Computed values

At the TASK level, Al on Si's site near the interface of SiO2 on the polar faces of 4H-SiC (5.9 Å into the 4H-SiC from interface 1, the Si face, (0001), of 4H-SiC against SiO2) (remark: one site in one model; shallow levels aren't counted) shows a q(EF = E_VBM), 4H-SiC of 0.00 e and a defect charge state with the Fermi level at the conduction band edge of 4H-SiC of -1 e.